First-principles data

Calculations on a (101) slab of tetragonal MgZrN₂ (magnesium zirconium nitride) (I4₁/amd, tetragonal) (8.0 Å thick film) with DFT (LDA) yield an electron affinity χ of 3.0 eV.
With PET-OMat-S (machine-learned potential), we obtain for manganese-site rhenium (ReMn) in tetragonal Ti₂MnPd₉ intermetallic (P4/mmm, tetragonal) (1 out of 4) a substitution energy of 1.9 eV.
With DFT-PBEsol, we obtain for a (112̄0) slab of rhombohedral SrIrCuZn intermetallic (R3m, rhombohedral) (8.6 Å thick film) a theoretical bandgap energy of 0.0 eV.
With DFT-PBEsol, we obtain for neutral oxygen in an interstitial position (Oᵢ) in rhombohedral Ti₂In₂N (titanium indium nitride) (R3̄m, rhombohedral) (35-atom host supercell) an electronic density of states near the Fermi level (within about 0.4 eV) of 0.495 states/eV per atom.
With r2SCAN+rVV10, we obtain for a (100) slab of monoclinic CsAg₃Se₂ (cesium silver selenide) (C2/m, monoclinic) (22.8 Å thick film) a surface energy σ of 0.6 J m-2.
Calculations on a (101̄0) slab of hexagonal HfNiAl intermetallic (P6̄2m, hexagonal) (5.9 Å thick film) with DFT-r2SCAN yield an electronic density of states near the Fermi level (within about 0.2 eV) of 0.755 states/eV per atom.
With DFT-HSE06, we obtain for a (010) slab of orthorhombic Rb₂TiF₅ (rubidium titanium fluoride) (Immm, orthorhombic) (15.8 Å thick film) (remark: doubtful) an electron affinity χ of 2.7 eV.
Calculations on tantalum-site zirconium (ZrTa) in tetragonal Ta₂Pt₉In intermetallic (P4/mmm, tetragonal) (1 out of 4) with DFT-r2SCAN yield an a of 3.994 Å, a lattice constant c of 11.99 Å, an avg. dopant–NN distance (12 neighbors) of 2.824 Å and an atomic volume change ΔΩ/Ω0 of 0.586 %.
With DFT-r2SCAN, we obtain for orthorhombic RbSr₂BiO₅ (rubidium strontium bismuth oxide) (Immm, orthorhombic) an electron effective mass of 0.57 mₑ.
Calculations on tetragonal AcZnPO(100) surface (P4/nmm, tetragonal) (6.1 Å thick film) with PBEsol+U (remark: doubtful: it includes the strain energy of another functional's geometry) yield a surface energy σ of 1.0 J m-2.
Calculations on monoclinic MgGa₂Se₂Te₂ (C2, monoclinic) with PET-OMat-S+D3(BJ) (machine-learned potential) yield an E_f of -0.6 eV/atom.
With SevenNet-0 (machine-learned potential), we obtain for a neutral Sr interstitial in SrCu (Pnma) (32-atom cell, Sr-rich) an E_f of 1.8 eV.
Calculations on tetragonal Pt₂PdCu₃ intermetallic (P4/mmm, tetragonal) with DFT (LDA) (remark: doubtful: it includes the strain energy of another functional's geometry) yield an E_f of -0.1 eV/atom.
With DFT-r2SCAN, we obtain for neutral helium in an interstitial position (Heᵢ) in orthorhombic Nb₁₄WRh intermetallic (Cmmm, orthorhombic) (32-atom host supercell) a largest displacement magnitude among host-lattice atoms of 0.164 Å.
Calculations on a neutral sulfur antisite on the molybdenum site (S_Mo) (site 1 of 3) in trigonal Mo₃VS₅Se₃ (P3m1, trigonal) (36-atom host supercell) with r2SCAN+D3(BJ) yield a mean outward relaxation of the nearest neighbours around the defect of 0.077 Å and a largest displacement magnitude among host-lattice atoms of 0.149 Å.
With DFT-r2SCAN, we obtain for a (110) slab of tetragonal Hf₄Mn intermetallic (I4/m, tetragonal) (10.9 Å thick film) an electronic density of states near the Fermi level (within about 0.2 eV) of 1.150 states/eV per atom.
Calculations on orthorhombic BaMgO₂ (barium magnesium oxide) (Pnma, orthorhombic) with DFT-PBEsol yield a K0 of 94 GPa.
Calculations on a neutral oxygen monovacancy (VO) (site 4 of 4) in orthorhombic TiSi₃O₈ (Pmmm, orthorhombic) (36-atom host supercell, chemical potentials taken from the elemental phases) with MACE-MPA-0 (machine-learned potential) yield an E_f of 4.9 eV.
With PBEsol+SOC, we obtain for platinum-site copper (CuPt) in cubic HfPtNi₄ intermetallic (F4̄3m, cubic) (1 out of 4) an electronic density of states near the Fermi level (within about 0.4 eV) of 1.058 states/eV per atom.
Calculations on orthorhombic ordered In₀.₁₂₅Al₀.₈₇₅As (Pmm2, orthorhombic) with DFT-HSE06 yield a theoretical widest DOS gap near the Fermi level EF of 1.998 eV and a theoretical energy gap between occupied and unoccupied states of 1.998 eV.
With rev-vdW-DF2, we obtain for orthorhombic Sc₅Bi₃O₄S₈ (Imm2, orthorhombic) a ΔE_mix vs. P4/nmm Bi₂OS₂ and P4/nmm Sc₂OS₂ of 68.13 meV/atom.
Calculations on tetragonal LaPdGe₂Si(100) surface (I4mm, tetragonal) (8.9 Å thick film) with DFT-r2SCAN yield an electronic density of states near the Fermi level (within about 0.2 eV) of 0.318 states/eV per atom.
With DFT-HSE06, we obtain for a (112̄0) slab of trigonal CsInBiH (cesium indium bismuth hydride) (P3m1, trigonal) (7.1 Å thick film) a surface energy σ of 0.3 J m-2.
With DFT-r2SCAN, we obtain for cobalt-site nickel (NiCo) in trigonal CoSi₄ (cobalt silicide) (P3₁21, trigonal) (1 out of 6) an electronic density of states near the Fermi level (within about 0.4 eV) of 0.217 states/eV per atom.
With DFT-HSE06, we obtain for the (10-10) surface of TiCu3Al2 (P63/mmc) (10.6 Å film) a theoretical bandgap energy of 0.0 eV.
Calculations on a neutral nickel antisite on the cobalt site (NiCo) in orthorhombic MnFe₅CoNi intermetallic (Immm, orthorhombic) (32-atom host supercell) with DFT-PBEsol yield an electronic density of states near the Fermi level (within about 0.4 eV) of 1.218 states/eV per atom, a spin polarisation of the electronic states near the Fermi level of -7.15 %, a net spin magnetic moment per cell of 64.1 μ_B and a largest atomic spin magnetic moment of 2.474 μ_B.
Calculations on gallium-site germanium (GeGa) in tetragonal ordered SrGa₀.₅Al₃.₅ (P4̄m2, tetragonal) (1 out of 4) with r2SCAN+SOC yield an electronic density of states near the Fermi level (within about 0.4 eV) of 0.238 states/eV per atom.
Calculations on a neutral nitrogen monovacancy (VN) in trigonal ordered Ta₀.₅Nb₀.₅N (P3̄m1, trigonal) (36-atom host supercell, chemical potentials taken from the elemental phases) with PET-OMAD-S (machine-learned potential) yield an E_f of 3.1 eV.
With DFT-r2SCAN, we obtain for substitutional lanthanum (LaW) (14-fold site) in A15 tungsten (1 out of 32) an a of 5.087 Å, an avg. dopant–NN distance (14 neighbors) of 3.022 Å and an atomic volume change ΔΩ/Ω0 of 2.053 %.
Calculations on a (010) slab of monoclinic YHf₅N₆ (yttrium hafnium nitride) (C2/m, monoclinic) (14.5 Å thick film) with DFT-PBEsol yield an E_vac − EF of 3.4 eV.
With HISS+SOC, we obtain for a (010)-oriented film of scandium aluminate (approximately 8 Å thick, indexed in the ordered unit cell, with In on the outermost Sc sites) a theoretical bandgap energy of 3.8 eV.
With rVV10, we obtain for a two-dimensional (2D) nanosheet of rhombohedral GaSnTe (gallium tin telluride) (R3̄m, rhombohedral) (number of layers: 2) an E_vac − EF of 4.6 eV.